compound & symmetry & case & functional & remark & result \\
\hline
ordered Sr$_{0.75}$Ca$_{0.25}$Al$_{2}$ & Cm & Zr on the Sr site (next to 12 Al, 1 Ca and 3 Sr), 1 in 9 & PBEsol & - & substitution energy 0.2 eV \\
Ni$_{8}$Ge & I4/mmm & neutral H interstitial, 27-atom cell & BEEF-vdW & - & density of states within about 0.4 eV of the Fermi level 1.312 states/eV per atom; net spin moment of the cell 6.988 μB; largest spin moment on one atom 0.369 μB \\
ZnGePAs & Cc & S substituting for P, 1 in 8 & r2SCAN+D3(BJ)-ATM+SOC & doubtful: it includes the strain energy of another functional's geometry & substitution energy 0.4 eV \\
monoclinic sodium hexafluoroscandate(001) surface & - & 16.2 Å film & HISS & - & computed band gap 9.3 eV \\
HfNb$_{11}$(010) surface & Cmmm & 13.9 Å film & r2SCAN & - & surface energy 2.2 J/m2 \\
NaLiCuF$_{6}$(11-20) surface & P312 & 10.1 Å film & PBEsol & doubtful: this method may have relaxed the cell to another structure than the given one & work function 8.5 eV \\
Co3IrAl2Ga2 & Pmmm & - & optB86b-vdW & doubtful: it includes the strain energy of another functional's geometry & formation energy -0.5 eV/atom \\
MnVP$_{2}$O$_{8}$F$_{2}$ & P-1 & neutral missing O atom (site 2 of 4), 28-atom cell, from the pure elements & r2SCAN & - & formation energy 2.3 eV \\